First-principles data

Calculations on In6SnP4As2Sb (space group C2) (far pair) with DFT (r2SCAN) (remark: doubtful: the reference from which the result counts may be unsound) yield an E(pair) − E(isolated defects) of 0.036 eV.

With r²SCAN+D3(BJ), we obtain for Al$_4$PtPd$_9$ (space group P1) (pair in the middle configuration) (remark: doubtful: it includes the strain energy of another functional's geometry) an E(pair) − E(isolated defects) of -0.012 eV.

Calculations on Al$_3$Sc$_3$SiN$_5$ (space group Cm) (well-separated dopants) with hybrid DFT (HSE06) (remark: doubtful: it includes the strain energy of another functional's geometry) yield an E(pair) − E(isolated defects) of -2.006 eV.

With r²SCAN+D3(BJ)-ATM, we obtain for Al$_3$Ga$_6$As$_5$TeSb$_3$ (space group P31m) (pair in the middle configuration) an E(pair) − E(isolated defects) of -0.009 eV.

With HSEsol, we obtain for VTa$_8$N$_9$ (space group Cc) (pair in the middle configuration) (remark: doubtful: it includes the strain energy of another functional's geometry) an E(pair) − E(isolated defects) of -0.077 eV.

With hybrid DFT (HSE06), we obtain for Si35C33O2 (space group P1) (middle pair) (remark: doubtful: it includes the strain energy of another functional's geometry) an E(pair) − E(isolated defects) of -0.004 eV.

With hybrid DFT (HSE06), we obtain for SnSc$_7$O$_{12}$ (space group P1) (close dopant pair) (remark: doubtful: the reference from which the result counts may be unsound) an E(pair) − E(isolated defects) of -1.204 eV.

With DFT (PBEsol), we obtain for Bi$_2$Sr$_4$Rb$_2$O$_9$F (space group P1) (close dopant pair) (remark: doubtful: the cells may differ in a second way, such as a distortion that only some of them made, so their differences needn't come from the stated change) an E(pair) − E(isolated defects) of -1.828 eV.

Calculations on Au$_4$Ca$_2$SO$_7$ (space group P1) (close dopant pair) with DFT (PBEsol) yield an E(pair) − E(isolated defects) of -0.449 eV.

Calculations on Nb$_2$PbLi$_5$O$_8$ (space group P2) (well-separated dopants) with HISS (remark: doubtful: it includes the strain energy of another functional's geometry) yield an E(pair) − E(isolated defects) of -0.163 eV.

With SevenNet-0 (machine-learned potential), we obtain for Nb$_2$Zr$_4$Hf$_2$CN$_7$ (space group Cm) (well-separated dopants) an E(pair) − E(isolated defects) of -0.006 eV.

With DFT (PBEsol), we obtain for MoCu$_7$Au$_8$ (space group Fmmm) (close dopant pair) (remark: doubtful) an E(pair) − E(isolated defects) of -1.462 eV.

Calculations on Ni$_2$Ba$_6$SiO$_7$ (space group P1) (well-separated dopants) with r²SCAN+rVV10 (remark: doubtful: it includes the strain energy of another functional's geometry) yield an E(pair) − E(isolated defects) of -3.189 eV.

Calculations on Fe$_2$Zn$_{13}$S$_6$Se$_9$ (space group P1) (close dopant pair) with MACE-MPA-0+D3(BJ) (machine-learned potential) yield an E(pair) − E(isolated defects) of -0.025 eV.

With DFT (r2SCAN), we obtain for Zr6NiSi5 (space group C2/m) (close pair) (remark: doubtful) an E(pair) − E(isolated defects) of 1.111 eV.

Calculations on ZnTa2SO5 (space group Pm) (far pair) with DFT (LDA) (remark: doubtful: it includes the strain energy of another functional's geometry) yield an E(pair) − E(isolated defects) of -0.289 eV.